DFT results

Q: What does binary-encounter-Bethe (BEB) theory on Hartree-Fock orbitals with an ωB97M-V threshold give for gaseous GeH2(py) (name: dihydrido(pyridine)germanium) (remark: not checked against measurements)?
A: The total electron impact ionisation cross-section at 50 eV is 16.1 Å², the total electron impact ionisation cross-section at 70 eV is 16.6 Å², the total electron impact ionisation cross-section at 100 eV is 15.8 Å², the total electron impact ionisation cross-section at 200 eV is 12.3 Å², the total electron impact ionisation cross-section at 500 eV is 7.07 Å² and the total electron impact ionisation cross-section at 1000 eV is 4.26 Å².

Q: What does HSE06 + one-dimensional multiphonon theory give for Fe substituting for Hf (FeHf) in monoclinic hafnium oxide (P2_1/c) (total spin moment of 5 μB in the -1 charge state and 4 μB in the -2 charge state) (remark: from an extrapolated curve; depends on where the coupling is taken; such values missed their lab check badly, and real capture can be far faster)?
A: The direct multiphonon electron capture cross-section at 300 K, charge state -1 is 7.9e-24 cm², the direct multiphonon electron capture cross-section at 450 K, charge state -1 is 4.8e-23 cm², the electron trapping coefficient at 300 K via direct multiphonon emission, trap charge state -1 prior to capture is 7.4e-17 cm³/s and the activation energy of the electron capture cross-section near 300 K, charge state -1 is 0.11 eV.

Task: estimate the r2SCAN+rVV10 result for a full inhibitor layer of hexanethiol (bound by HexSH → C6H13S* + ½ H2) on clean (110) surface of tungsten (inhibitor coverage 6.1 nm⁻² (molecules), 1.48 nm² cell) (remark: this method missed its lab check on layers' densities and losses).
Answer: layer-averaged reaction energy per molecule -2.73 eV and adsorption reaction energy of the weakest-bound molecule in the layer (negative = exothermic) -2.61 eV

Q: What does DFT (r2SCAN) give for bulk SnO2 (P42/mnm) in which Ti substitutes for 4.17 mol% of the Sn (dopant density 1.1×10²¹ cm⁻³) (periodically doped with neutral impurities, r2SCAN cell parameters from before doping, excluding SOC) (remark: not checked against measurements)?
A: The Ω_cell × rms electron–dopant matrix element M_kk′ for k and k′ 0.65 Å⁻¹ apart at 1.50 eV from the band edge is 84 eV Å³.

Q: What does ωB97X-D3(BJ) give for gaseous Al(iPr)Cl2⁻ (doublet, anion of: dichloro(isopropyl)aluminium)?
A: The distance from the aluminum centre to a ligand carbon atom is 2.005 angstrom, the distance from the aluminum centre to a ligand chlorine atom is 2.216 angstrom, the C-Al-Cl bond angle (min.) is 106 degrees, the max. bond angle C-Al-Cl is 108 degrees and the ∠Cl–Al–Cl is 107 degrees.

Q: What does DFT (r2SCAN) give for N occupying the oxygen site in underdense a-InGaZnO4 (ρ = 4.75 g cm⁻³) (O site, original bond lengths Ga–O 1.88 Å, Zn–O 2.01 Å, In–O 2.26 and 2.45 Å, E_F at the CBM, referenced to ½N2 and ½O2) (remark: a learned potential made the glass; not checked against measurements, and a related check on crystals missed; a single hole may be bound too weakly; one site in one model)?
A: The formation energy at charge 0 is 4.32 eV.

Task: estimate the optB88-vdW//rev-vdW-DF2 result for the reaction CH3C(O)N* → CH3CN* + O* on Cu(111) (remark: not checked against measurements).
Answer: ΔE_r (each adsorbed species calculated separately) 0.81 eV

Q: What does PBEsol in Quantum ESPRESSO on r2SCAN+rVV10 geometries give for WZ AlN(0001) between (0001)-oriented hafnium plates with no voltage across them (8 cation planes thick, hcp Hf strained to fit the film, single domain) (remark: not checked against measurements; an interface reacted)?
A: The electric field across the film thickness (negative when opposing the polarisation) is 2.3 MV/cm.

Task: estimate the DFT (r2SCAN) result for an In atom (bonded to 5 O; 2.94 Å from the defect) at an O vacancy holding two H (charge +2; as one H on metal and a hydroxyl; the missing O was bonded to 1 In, 1 Ga and 1 Zn; nearest metals Ga at 1.8 Å, Zn at 2.1 Å, In at 2.1 Å, Ga at 3.0 Å and Zn at 3.6 Å) in amorphous oxide with a metal composition of In:Ga:Zn = 2:1:1 (remark: not checked against measurements; a learned potential made the glass; includes a lasting rearrangement of the glass; without the cell's charged background, about 0.2 eV higher per unit of positive charge; with the core hole its sign may differ).
Answer: initial-state chemical shift of the In 1s binding energy from its mean in the defect-free film 0.02 eV and initial-state ΔBE(In 1s) vs. the same atom without the defect 0.19 eV

Task: estimate the PBE0-D3(BJ)/SMD//B3LYP-D4 with 12 explicit outer waters result for the aqueous equilibrium [WO(OH)3(H2O)2] + HF ⇌ [WOF(OH)2(H2O)2] + H2O (remark: not checked against measurements, and ωB97M-V/SMD's mean absolute error on binding constants is 1.8 log units).
Answer: log10 equilibrium constant (25 °C) 4.3

Q: What does B3LYP-D4/C-PCM give for the second transition state in the aqueous cleavage of the Si-O bond of Si(OH)-O at a corner of the prism Si6O9, on the edge between its two triangles, whose other corners bear H (a cluster model of SiO2) by F⁻ (3 further explicit waters, etchant at 1 mol/L, associative path; at this point: Si-O breaks)?
A: The Si–O distance to the leaving group is 2.399 angstrom and the modulus of the imaginary frequency ω_i is 134 cm⁻¹.

Q: What does RPBE on r2SCAN+rVV10 geometries give for one Pb atom on free-standing pristine monolayer 1T-ZrS2 (remark: not checked against measurements; may not be converged; assumes that the spin changes freely)?
A: The barrier to cross the sheet from its landing position is 4.27 eV.

Q: What does LAK on r2SCAN geometries give for an O atom (bonded to 1 In and 3 Zn at 2.01 to 2.12 Å) in amorphous oxide with a metal composition of In:Ga:Zn = 1:3:2 (non-defective cell, melt-quench realization 4) (remark: such values missed their lab check; a learned potential made the glass)?
A: The electric quadrupole coupling constant C_Q of the O-17 nucleus is -2.90 MHz.

Q: What does r2SCAN+rVV10 give for the reaction O-WF5* + GeH4 → O-WHF4* + GeH3F (ligand swap with a co-reactant; following O-H* + WF6 → O-WF5* + HF; the grafted W is bonded to one O of the surface) on low-cristobalite SiO2(101) with 4.9 single silanol groups per square nanometre (slab model with a 1.63 nm² lateral cell)?
A: The R(W-H) in the transition-state geometry, new bond is 1.78 angstrom, the R(Ge-F) in the transition-state geometry, new bond is 2.06 angstrom, the d(H–Ge) at the TS (bond cleaved) is 1.79 angstrom, the d(W–F) at the TS (bond cleaved) is 2.07 angstrom and the lower bound on ν_imag at the transition state is 233 cm⁻¹.

Q: What does PBE0-D3(BJ) give for the gas-phase reaction AlCl2(StBu) → AlCl2(SH) + Me2C=CH2 (remark: not checked against measurements)?
A: The one-step enthalpic barrier at 298 K is 190.4 kJ mol⁻¹ and the ΔS^‡ for one step at 298 K, 1 bar is 27 J/(mol K).

Q: What does CCSD(T)//PBE0-D3(BJ) give for the gas-phase reaction AlH2(OiPr) → AlH + iPrOH (remark: not checked against measurements)?
A: The one-step enthalpic barrier at 298 K is 295.6 kJ mol⁻¹.